Calculated properties

InAlBP<sub>3</sub> (space group P3m1, #156) by RPA@r²SCAN -> heat of formation -0.2 eV per atom
SrAg<sub>2</sub>SnGe (space group Imm2, #44) by r²SCAN -> heat of formation -0.3 eV per atom
LaCo<sub>2</sub>Ag (space group P4/mmm, #123) by r²SCAN -> heat of formation 0.4 eV per atom
Ag<sub>2</sub>LaSi<sub>2</sub> (space group P4/mmm, #123) by PBEsol -> heat of formation -0.5 eV per atom
TaWAs<sub>2</sub> (space group Imm2, #44) by r²SCAN -> heat of formation -0.3 eV per atom
Fe<sub>5</sub>S<sub>4</sub> (space group I4/m, #87) by LDA (remark: doubtful: it includes the strain energy of another functional's geometry) -> heat of formation -0.4 eV per atom
Cd<sub>5</sub>In<sub>2</sub>S<sub>8</sub> (space group I-4m2, #119) by r²SCAN -> heat of formation -0.8 eV per atom
Y<sub>2</sub>HfO<sub>5</sub> (space group C2/c, #15) by r²SCAN+D3(BJ)-ATM (remark: doubtful: it includes the strain energy of another functional's geometry) -> heat of formation -3.8 eV per atom
Ca<sub>2</sub>Pd<sub>4</sub>SiGeAs<sub>2</sub> (space group Amm2, #38) by BEEF-vdW -> heat of formation -0.7 eV per atom
CsLiSeO4 (space group F-43m) by WC -> heat of formation -1.4 eV per atom
aluminum nitride (space group P4<sub>2</sub>/mnm, #136) by PET-OMAD-S (machine-learned potential) -> heat of formation -1.5 eV per atom; vs experiment: AlN (hexagonal, P63mc): formation enthalpy = -318 kJ/mol (298 K)
Hf2SiGeO8 (space group I-4m2) by LDA -> heat of formation -3.3 eV per atom